1. FeB-type titanium monosilicide, substitutional germanium on the silicon site (GeSi), 25% Ge: DFT (PBE) density of states within about 0.4 eV of the Fermi energy 0.409 states/eV per atom